{"formula": "ferroelectric Pca21-phase ZrO2 with uncompensated V_O (3.12% of O sites)", "case": "(111) film at 0% biaxial strain, Zr32O62 cell, uniform polarization reversal through the tetragonal structure", "xc": "LDA", "remark": "the same calculation in r2SCAN+rVV10 missed its lab check; real films switch at far lower fields", "intrinsic coercive field from the path's steepest slope (forward) [MV/cm]": 11.8, "intrinsic coercive field from the path's steepest slope (backward) [MV/cm]": 11.6}
{"formula": "hydroxylated α-cristobalite SiO2(101) (single silanols, 4.9 OH/nm²)", "case": "band of the antisymmetric C-H stretch of CH3 bonded to Si (4 modes per cell) at the reacting site after the step O-H* + SiMe3(OEt) → O-SiMe2(OEt)* + CH4, 1.6 nm² cell", "xc": "GGA-PBEsol", "remark": "the product may have lower forms", "mean length of the stretching bonds [Å]": 1.104}
{"formula": "α-AlF3(01-12) at its sixfold site", "case": "ligand transfer F* + Al(CH3)3 → CH3* + AlF(CH3)2, which hands CH3 to a top Al atom (originally bonded to 6 F; already with 1 CH3 in place of as many F), 1.92 nm² cell", "xc": "HSE06-D3(BJ)//r²SCAN+rVV10", "remark": "not checked against measurements", "adsorption energy before reaction (negative if bound) [eV]": -1.77}
{"formula": "otherwise clean GaP(110)", "case": "reaction CH3* + H* → CH4(g) (recombinative desorption) at two top atoms that face each other across a trough (Ga-CH3 and P-H), 1.25 nm² cell", "xc": "transition-state theory on RPBE//r²SCAN+rVV10", "remark": "r2SCAN+rVV10 missed its lab check on barriers", "log10 of the rate constant of crossing the barrier in s⁻¹ (400 °C)": 2.5, "log10 of the rate constant of crossing the barrier in s⁻¹ (550 °C)": 4.2, "log10 of the rate constant of crossing the barrier in s⁻¹ (700 °C)": 5.4}
{"formula": "Sc,H-codoped polar orthorhombic Hf0.5Zr0.5O2 (Pca2₁) with Sc on 3.12% of cation sites and H on 1.56% of anion sites", "case": "stress-free, one quasi-random Zr16Hf15ScO63H cell", "xc": "LDA", "mean static permittivity (at fixed strain)": 22.6, "static permittivity along the long axis a (at fixed strain)": 19.9, "static permittivity along b (at fixed strain)": 24.6, "static permittivity along the polar axis c (at fixed strain)": 23.3}
{"formula": "an extra Mo atom in amorphous MgSiO3", "case": "Fermi level at mid-gap", "xc": "PBEsol on r²SCAN geometries", "remark": "not checked against measurements; a learned potential made the glass; a higher charge may be more stable", "most stable charge state [e]": 3}
{"formula": "hydroxylated monoclinic HfO2(001), with 7.6 bridging OH per nm²", "case": "surface Hf atom (bonded to 6 O, and to 2 F of the adsorbate; 1.3 Å below the adsorbate-free surface's top heavy atom) beside reacted XeF2 (split into Xe (with no bond to the surface) and 2 × F (on Hf)), coverage 0.95 per nm²", "xc": "r²SCAN ΔSCF on r²SCAN+rVV10 geometries", "remark": "its lab check passed, but had no case like this; its calibration, in a metal, may not carry over; other products may be lower; less sure for a transition metal in a compound", "core-level Hf 4f7/2 binding energy (from the vacuum level of the adsorbate-free surface, calibrated to one measured line) [eV]": 21.87}
{"formula": "fluorinated (111) surface of cubic bixbyite Y2O3 with 3.1 bridging F atoms per nm²", "case": "surface O atom (bonded to H and 3 Y; 0.5 Å below the adsorbate-free surface's top heavy atom) beside reacted EtSH (split into C2H5S (on Y) and H (on O)), coverage 0.52 per nm²", "xc": "r²SCAN+rVV10", "remark": "other products may be lower", "bond length O-H [Å]": 0.96, "shortest bond length O-Y [Å]": 2.38, "longest bond length O-Y [Å]": 2.47}
{"formula": "orthorhombic nickel monosilicide", "sg": "Pnma, No. 62", "case": "Ir randomly substituted for Ni, 3.1 per 100 lattice sites, or 6% of the Ni sites", "xc": "LDA on PBEsol geometries", "density of states at the Fermi level [states/(eV atom)]": 0.27}
{"formula": "InP(110) clean surface", "case": "reaction CBr4(g) → CBr3* + Br* (dissociative adsorption; CBr3 goes to the P atom and Br to the In atom) at two top atoms that face each other across a trough (bare In and bare P), 1.47 nm² cell", "xc": "r²SCAN+rVV10", "remark": "not checked against measurements", "adsorption energy before reaction (negative if bound) [eV]": -0.74, "reaction energy (from the separated reactants to the product, at the best site found) [eV]": -2.11}
{"formula": "hydroxylated monoclinic ZrO2(001), with 7.5 bridging OH per nm²", "case": "reaction O-Hf(NMe2)3* + H2O → O-Hf(NMe2)2(OH)* + HNMe2 (co-reactant's ligand exchange; following O-H* + Hf(NMe2)4 → O-Hf(NMe2)3* + HNMe2; the grafted Hf is bonded to two O and one OH of the surface), 1.07 nm² cell", "xc": "ωB97M-V//r²SCAN+rVV10", "remark": "r2SCAN+rVV10 missed its lab check on barriers; the path ends above the lowest product, and the step's own rise may be far lower", "overall barrier (largest rise from any state to a later one, desorption included) [eV]": 1.11}
{"formula": "cubic SrTiO3 (Pm-3m) doped with Si on 3.7% of the Ti sites (6.2×10²⁰ cm⁻³)", "case": "periodic array of neutral dopants, at the undoped r2SCAN lattice, site symmetry m-3m", "xc": "r²SCAN", "remark": "not checked against measurements", "mean nearest-neighbor distance of Si [Å]": 1.840, "displacement of Si from the lattice site [Å]": 0.00, "mean nearest-neighbor distance of the replaced atom in the undoped host [Å]": 1.953}
{"formula": "c-indium oxide", "case": "carbon substitutional on oxygen (C_O), net spin 0 μB at charge +6 and 1 μB at charge +5", "xc": "HISS", "remark": "it has rearranged away from the named sites; one charge is never the lowest (negative U); an unsure charge correction; from an extrapolated curve; such barriers missed their lab check, and real ones can be far lower", "classical capture barrier from the configuration-coordinate curves (electron capture at charge +6) [eV]": 0.10, "Marcus capture barrier (electron capture at charge +6) [eV]": 0.07}
{"formula": "Si–N bond cleavage in the silicon nitride cluster model SiF3-N(SiH3)2 by HF with acetic acid in aqueous solution", "case": "3 further explicit waters, etchant at 1 mol/L, its parts already together, an alternative to the lowest path found, associative path", "xc": "LC-ωPBE-D3(BJ)/SMD//B3LYP-D4", "remark": "this method missed its lab check; ωB97M-V's Si-N barriers are far below those from measured etch rates", "Gibbs energy barrier at 25 °C (largest rise from the reactants or any minimum reached first) [kJ/mol]": 30.0}
{"formula": "amorphous mixed oxide of indium, gallium and zinc in the atomic proportions 1:4:1", "case": "Zn atom (bonded to 4 O; 3.83 Å from the defect) at an O vacancy (charge 0; the missing O was bonded to 3 Ga and 1 Zn; nearest metals Ga at 1.4 Å, Ga at 1.8 Å, Ga at 2.4 Å, Zn at 2.5 Å and Ga at 3.7 Å)", "xc": "r²SCAN", "remark": "not checked against measurements; a learned potential made the glass; with the core hole its sign may differ", "initial-state Zn 1s binding-energy shift (relative to its element's mean in the defect-free film) [eV]": 0.20, "initial-state Zn 1s binding-energy shift (relative to the same atom without the defect) [eV]": -0.05}
{"formula": "orthorhombic molybdenum mononitride", "sg": "Pnma, No. 62", "case": "rhenium substitutional on molybdenum (Re_Mo)", "xc": "r²SCAN", "remark": "not checked against measurements; the perfect host can distort, which makes this less sure", "solution energy (against bulk Re and bulk Mo) [eV]": 1.30}
{"formula": "TiN(111) with a complete NH monolayer at the would-be N positions", "case": "surface N atom (bonded to H and 3 Ti, and to Al of the adsorbate; donating an H bond to N; 0.2 Å above the adsorbate-free surface's top heavy atom) beside intact adsorbed AlMe3, coverage 1.08 per nm²", "xc": "PBEsol ΔSCF on r²SCAN+rVV10 geometries", "remark": "its lab check passed, but had no case like this; an idealized termination", "core-level N 1s binding energy (from the Fermi level, calibrated to one measured line) [eV]": 397.05, "core-level N 1s binding-energy shift (relative to the substrate's own line) [eV]": -0.39}
{"formula": "adatom of Al on free-standing puckered monolayer SnS", "xc": "r²SCAN+rVV10 + SOC", "remark": "such values missed their lab check", "transition level above valence band (+2/+1) [eV]": 0.01, "transition level below conduction band (+2/+1) [eV]": 1.78, "transition level relative to the vacuum level (+2/+1) [eV]": -4.96, "transition level above valence band (+1/-1) [eV]": 1.36, "transition level below conduction band (+1/-1) [eV]": 0.43, "transition level relative to the vacuum level (+1/-1) [eV]": -3.60}
{"formula": "amorphous Ga-Zn-O with Ga:Zn = 5:1", "case": "O atom (bonded to 2 Ga and 1 Zn at 1.82 to 1.93 Å), defect-free, quenched sample 3", "xc": "r²SCAN with semicore states", "remark": "such values missed their lab check; a learned potential made the glass", "quadrupole coupling C_Q of ¹⁷O [MHz]": 5.47}
{"formula": "an extra F atom in amorphous Ti42C17N41", "case": "in one cell, at the highest saddle of the easiest endless path, with nearby atoms Ti 2.05, Ti 2.13, Ti 2.28, Ti 2.36 Å away, without zero-point energy", "xc": "PBEsol on rescaled r²SCAN geometries", "remark": "not checked against measurements; for H in metallic glasses such barriers are mostly above the measured ones; a learned potential made the glass", "activation energy of permeation (per atom, from F2 gas) [eV]": -2.00}
{"formula": "Zn2SnO4 (P4122) with substitutional Ce_Zn on 3.12% of Zn sites, 7.7×10²⁰ /cm³", "case": "periodic array of neutral dopants, site beside 4 O, at the undoped r2SCAN lattice, no spin-orbit coupling", "xc": "r²SCAN", "remark": "not checked against measurements; the relaxation didn't fully converge", "shift of the valence band edge on doping (aligned at the host's cores) [eV]": -0.036, "spectral weight kept by the valence band edge [%]": 97, "share of the valence band edge on Ce [%]": 0.1, "spin splitting of the valence band edge (minority minus majority) [eV]": 0.000, "shift of the conduction band edge on doping (aligned at the host's cores) [eV]": 0.036, "spectral weight kept by the conduction band edge [%]": 95}
{"formula": "amorphous In-Zn-O with In:Zn = 1:2", "case": "O atom (neighbours Zn at 2.01 Å (which has 4 O), Zn at 2.01 Å (5 O), In at 2.14 Å (6 O), In at 2.22 Å (6 O); 3.49 Å from the defect) at an O vacancy holding one H (charge +1; as H on metal; the missing O was bonded to 2 In and 2 Zn; nearest metals Zn at 1.9 Å, In at 2.1 Å, In at 2.2 Å, Zn at 2.7 Å and Zn at 3.4 Å)", "xc": "LAK on r²SCAN geometries", "remark": "such values missed their lab check; a learned potential made the glass; includes a lasting rearrangement of the glass", "quadrupole coupling C_Q of ¹⁷O [MHz]": 1.88, "field-gradient asymmetry η": 0.42}
{"formula": "solid Ti(C9H20N3)2Cl2 (C9H20N3 has SMILES CCN=C([N-]C(C)(C)C)N(C)C)", "case": "molecular crystal, space group P21/c, 4 formula units per primitive cell, hypothetical packing copied from the Zr analogue, an ordered model of a disordered crystal", "xc": "rev-vdW-DF2", "remark": "this method missed its lab check on differences between like compounds; this functional's sublimation energies depend on the pseudopotentials", "static sublimation energy (no vibrations) [kJ/mol]": 163.4, "sublimation enthalpy at 298 K (estimated as the static energy minus 2RT) [kJ/mol]": 158.4, "energy to separate the crystal into unrelaxed molecules [kJ/mol]": 173.8, "energy change of a free molecule on relaxing from its shape in the crystal [kJ/mol]": -10.4}
{"formula": "gaseous MoCpBr2", "case": "name: dibromo(cyclopentadienyl)molybdenum", "xc": "G0W0@ωB97X-D3(BJ)//ωB97X-D3(BJ)", "remark": "not checked against measurements", "binding energy of occupied level 19 (counted from the highest, with levels of like energy grouped) [eV]": 15.2, "binding energy of occupied level 20 (counted from the highest, with levels of like energy grouped) [eV]": 18.8, "binding energy of occupied level 21 (counted from the highest, with levels of like energy grouped) [eV]": 19.3, "binding energy of occupied level 22 (counted from the highest, with levels of like energy grouped) [eV]": 22.7, "binding energy of occupied level 23 (counted from the highest, with levels of like energy grouped) [eV]": 23.9, "binding energy of occupied level 24 (counted from the highest, with levels of like energy grouped) [eV]": 28.3}
{"formula": "quartz-type germanium dioxide", "case": "palladium substitutional on germanium (Pd_Ge)", "xc": "HSE", "remark": "less sure for a partly filled d or f shell; the host's gap may be too narrow", "transition level above valence band (0/-1) [eV]": 2.93, "transition level below conduction band (0/-1) [eV]": 2.66, "transition level above valence band (-1/-2) [eV]": 4.65, "transition level below conduction band (-1/-2) [eV]": 0.94}
{"formula": "ZnF2(110)", "case": "reaction Zn* + 2 F* + 2 H2O(g) → Zn vacancy + Zn(OH)2(g) + 2 HF(g) at a top Zn atom (originally bonded to 5 F), 1.65 nm² cell", "xc": "rev-vdW-DF2//r²SCAN+rVV10", "remark": "r2SCAN+rVV10 missed its lab check on which materials etch", "overall reaction energy per atom removed [eV]": 3.66}
{"formula": "the aqueous cleavage of the Y-O bond of Y(OH)2(H2O)-OSi(OH)3 (a cluster model of a silicate of Y) by acid hydrolysis with H3O⁺", "case": "3 further explicit waters, etchant at 1 mol/L, hydrolysis", "xc": "ωB97M-V/SMD//B3LYP-D4", "remark": "this method missed its lab check; includes the metal's uptake of water; the metal may hold too few waters; forms with a further bridge, which can be much lower, were left out", "Gibbs energy of the reactant complex relative to the separated reactants (25 °C) [kJ/mol]": -105.4, "Gibbs energy of the product complex relative to the separated reactants (25 °C) [kJ/mol]": -87.3}
{"formula": "intermediate in the aqueous cleavage of the Ge-O bond of Ge(OH)3-OSiH3 (a cluster model of SiGe's oxide) by water", "case": "1 further explicit water, in pure water, associative path; at this point: adduct", "xc": "B3LYP-D4/C-PCM", "Ge-O distance (bond to the leaving group) [Å]": 1.823}
{"formula": "wurtzite beryllium oxide", "sg": "P6_3mc, No. 186", "case": "potassium substitutional on beryllium (K_Be)", "xc": "HSE", "remark": "not checked against measurements", "zero phonon line (electron capture at charge 0) [eV]": 7.95, "relaxation energy (electron capture at charge 0) [eV]": 1.44, "mean phonon energy (electron capture at charge 0) [meV]": 100, "lower bound on the Huang Rhys factor (electron capture at charge 0)": 14.4, "classical barrier to nonradiative capture (electron capture at charge 0) [eV]": 7.34, "emission peak if radiative (electron capture at charge 0) [eV]": 6.51}
{"formula": "an extra H atom in amorphous Ru70Ta30", "case": "mean over cells, without zero-point energy", "xc": "RPBE on rescaled r²SCAN geometries", "remark": "the same calculation in r2SCAN missed its lab check on diffusion barriers; a learned potential made the glass", "solution energy at the most stable site (per atom, from H2 gas) [eV]": -0.04}
{"formula": "polar Pca21 ZrO2 containing 6.25 Al atoms per 100 cation sites and 1.56 compensating vacancies per 100 O sites (dopants successively filling adjacent cation sheets normal to [001])", "case": "stress-free, Zr30Al2O63 cell, uniform polarization reversal with the polar and spacer layers swapping roles", "xc": "r²SCAN", "remark": "not checked against measurements", "switching barrier [meV per formula unit]": 30.9, "energy of the reversed state relative to the start, with the dopants left in place [meV per formula unit]": 24.0, "spontaneous polarization (half the charge switched along c) [μC/cm²]": 40.4}
{"formula": "hexagonal cobalt", "sg": "P6_3/mmc, No. 194", "case": "helium interstitial at an ⟨a⟩ edge dislocation with {10-10} glide plane, Burgers vector 1/3⟨11-20⟩, line along [0001], glide plane (1-100), one defect per 8.2 Å of line", "xc": "RPBE", "remark": "an electronic state is unsure", "Löwdin charge of He (in the bulk) [e]": 0.12}